Simulation summary

When Rh (space group Fm-3m, No. 225) is calculated with HSE06 (remark: not checked against measurements), the S_F, summed over both spins is 85.3 Å⁻², the average Fermi velocity is 8.67 ×10⁵ m/s and the density of states at the Fermi level is 0.910 states/(eV atom).
We ran RPBE ΔSCF on r2SCAN+rVV10 geometries on a C atom (in C6H18N3Sn; bonded to 3 H and N; C-N 1.41 Å) of reacted Sn(NMe2)4 (split into C6H18N3Sn (on Ru) and C2H6N (on Ru)) on (2×2)-O_hcp/Ru(0001) at θ_O = 0.25 (coverage 0.99 per nm²) (remark: not checked against measurements; other products may be lower) and found that its vacuum-referenced C 1s binding-energy shift (using the adsorbate-free surface work function) relative to C bonded to 3 H and N in gaseous Sn(NMe2)4 is -0.86 eV.
When zinc- and titanium-codoped wurtzite Al0.67Sc0.33N, with 4.17% and 4.17% of cation sites occupied, respectively (stress-free, one quasi-random Al28Sc16Ti2Zn2N48 cell, uniform polarization reversal through the layered hexagonal structure) is calculated with r²SCAN (remark: not checked against measurements), the total energy change on polarization reversal with the dopant configuration frozen is 7.3 meV per formula unit and the spontaneous polarization P_s (half the switched charge along c) is 109.3 μC/cm².
We ran r²SCAN on the perfect dislocation with an angle of 60° between Burgers vector and line direction in ZnSe (space group F-43m, No. 216) (Burgers vector 1/2⟨110⟩, line along ⟨110⟩, glide plane (111), core structure: glide set, with a 5/7 ring and a single period, dipole array with cores 20 Å apart) (remark: not checked against measurements) and found that its smallest Zn-Se bond distance at the Zn core is 2.39 Å, its maximum Zn–Se bond length at the Zn core is 2.69 Å and its length of the Zn-Zn bond at the Zn dislocation core is 2.32 Å.
When a parallel bilayer of HfSe2 sliding from AbC AbC to AbC BcA stacking (sites lettered from the bottom, anions in capitals) is calculated with rev-vdW-DF2 (remark: not checked against measurements; sensitive to the choice of valence shells), the interlayer binding energy (in AbC AbC stacking) is 20.05 meV/Å², the sliding barrier (out of AbC AbC stacking) is 35.61 meV per unit cell, the sliding barrier per area (out of AbC AbC stacking) is 2.949 meV/Å², the sliding barrier (out of AbC BcA stacking) is 2.78 meV per unit cell and the peak interlayer shear stress (out of AbC AbC stacking) is 531 MPa.
We ran r2SCAN-D4//ωB97X-D3(BJ) on gaseous BrNO (name: nitrosyl bromide) (remark: not checked against measurements; not a one-electron transition, so may not be a spectrum's first strong band) and found that its E(neutral) − E(anion) at the optimised anion geometry (weakly bound fragments) is 3.05 eV.
We ran HSE06 on r2SCAN+rVV10 geometries on polar o-Hf0.5Zr0.5O2 with 18.8% of the cations replaced by Lu and 4.69% of the O sites left vacant as compensation (stress-free, one quasi-random Hf13Zr13Lu6O61 cell, uniform polarization reversal through the tetragonal structure) (remark: not checked against measurements; the polar phase is strongly distorted; the tetragonal structure is distorted; the reversed state isn't stable) and found that its barrier for reaching the tetragonal structure is 15.4 meV per formula unit.
When an O atom (bonded to 2 Ga and 1 Zn; 2.22 Å from the defect) at an O vacancy (charge +2; the missing O was bonded to 2 Ga and 1 Zn; nearest metals Ga at 2.1 Å, Zn at 2.4 Å, Zn at 3.1 Å, Ga at 3.2 Å and Zn at 3.5 Å) in amorphous In-Ga-Zn oxide (In:Ga:Zn = 1:1:2) is calculated with HSE06 on r2SCAN geometries (remark: such values missed their lab check; a learned potential made the glass), the oxygen-17 quadrupolar coupling C_Q is 5.37 MHz.
We ran r²SCAN on sodium at the molybdenum position in MoSi2 (space group I4/mmm, No. 139) (rich limits set by the pure elements or spontaneous vacancies, ignoring other compounds) (remark: not checked against measurements; may not be converged with the cell's size) and found that its solution energy of Na under Mo-rich conditions, relative to bulk Na is 4.95 eV and its solution energy of Na under Si-rich conditions, relative to bulk Na is 3.54 eV.
We ran r2SCAN-D4//ωB97X-D3(BJ) on electron-impact cracking of V(SH)2 gas to V(SH)⁺ + SH + 2e⁻ (remark: not checked against measurements) and found that its reaction threshold energy from thermochemistry at 0 K is 10.45 eV.
When an O atom (bonded to 3 In; 3.69 Å from the defect) at an O vacancy (charge 0; the missing O was bonded to 3 In; nearest metals In at 1.4 Å, In at 2.1 Å, In at 2.2 Å, In at 3.2 Å and In at 3.6 Å) in a-InGaZnO (In:Ga:Zn = 10:1:1) is calculated with LAK on r2SCAN geometries (remark: such values missed their lab check; a learned potential made the glass), the oxygen-17 quadrupolar coupling C_Q is 3.91 MHz.
When t-phase HfO2 (P42/nmc) with 6.25% Gd (cation-site basis) and 1.56% compensating O vacancies (O-site basis) (clamped to the polar phase's (111) plane at +3% biaxial strain, in its own lowest orientation, one quasi-random Hf30Gd2O63 cell) is calculated with GGA-PBEsol (remark: not checked against measurements; the tetragonal cell is distorted, and is tetragonal only on average), the shortest edge length of the pseudo-cubic unit cell is 5.119 Å, the median of the three pseudocubic lattice parameters is 5.120 Å and the longest pseudocubic lattice parameter is 5.228 Å.